1. ZrSiO4 (I41/amd), Al on Si's site next to La on Zr's site: r²SCAN (-/2-) double acceptor level above the valence band 0.49 eV
2. Ca$_{6}$Bi$_{2}$AsP (P2$_{1}$/c), vacant P site ($\mathrm{Va_{P}}$): DD-RSH-CAM (2+/+) double donor level above the valence band 0.56 eV, (2+/+) double donor level below the conduction band 0.93 eV, (+/0) donor level above the valence band 1.49 eV, (+/0) donor level below the conduction band 0.00 eV
3. monoclinic Ba$_{2}$BiSbO$_{6}$, F incorporated on the O sublattice ($\mathrm{F_{O}}$), Wyckoff 8j, x = 0.03, y = 0.27, z = 0.3: HSE06 (+/-) transition level above the valence band 2.40 eV, (+/-) transition level below the conduction band 0.41 eV
4. RbLiHfS$_{3}$ (Cmcm), vacant Rb site ($\mathrm{Va_{Rb}}$): DD-RSH-CAM (remark: further charges may be stable) (0/-) acceptor level above the valence band 0.39 eV, (0/-) acceptor level below the conduction band 2.74 eV
5. Ga$_{4}$SnS$_{7}$ (Pc), N incorporated on the S sublattice ($\mathrm{N_{S}}$), Wyckoff site 2a, x = 0.22, y = 0.24, z = 0.93: HSE06 (remark: further charges may be stable) (0/-) acceptor level above the valence band 0.55 eV, (0/-) acceptor level below the conduction band 2.69 eV
6. Ba$_{2}$ZrTiO$_{6}$ (Fm$\bar{3}$m), F incorporated on the O sublattice ($\mathrm{F_{O}}$): HSE06 (remark: further charges may be stable) (+/0) donor level above the valence band 3.71 eV, (+/0) donor level below the conduction band 0.16 eV
7. ordered In$_{0.5}$Ga$_{1.5}$O$_{3}$ (P$\bar{1}$), F incorporated on the O sublattice ($\mathrm{F_{O}}$), crystallographic site 2i, (x, y, z) = (0.24, 0.32, 0.4): HSE06 (+/0) donor level above the valence band 3.73 eV, (+/0) donor level below the conduction band 0.03 eV
8. GaAlN2 (I-42d), interstitial H: HSE06 (+/-) transition level above the valence band 2.97 eV, (+/-) transition level below the conduction band 1.26 eV